CuAu3(10-10) surface (P63/mmc) (9.7 Å thick layer) was studied in WC, where its surface energy σ equals 1.4 J/m2.
InTi(001) surface (Pmma) (10.2 Å thick layer) was studied in HSE06 (remark: doubtful: it includes the strain energy of another functional's geometry), where its surface energy σ equals 1.2 J/m2.
Within r2SCAN+rVV10, Co2Ge3O8(100) surface (C2/m) (9.5 Å thick layer) (remark: doubtful: it includes the strain energy of another functional's geometry) is found to have a surface energy σ of 0.9 J/m2.
Mo7Ta(10-10) surface (R-3m) (5.1 Å thick layer) was studied in EAM (force field), where its surface energy σ equals 2.5 J/m2.
The (110) surface of SrYAgSSe2 (Cmcm) (7.8 Å film) was studied in r²SCAN, where its surface energy σ equals 0.7 J/m2.
Within r²SCAN, BiPdCuSe3(010) surface (P212121) (7.9 Å thick layer) is found to have a surface energy σ of 0.5 J/m2.
Within HSE06, the (11-20) surface of ScCuIn (P63/mmc) (9.0 Å film) (remark: doubtful: it includes the strain energy of another functional's geometry) is found to have a surface energy σ of 1.4 J/m2.
Within HSE06, CuAgCa4N2(010) surface (Amm2) (7.0 Å thick layer) (remark: doubtful: it includes the strain energy of another functional's geometry) is found to have a surface energy σ of 1.1 J/m2.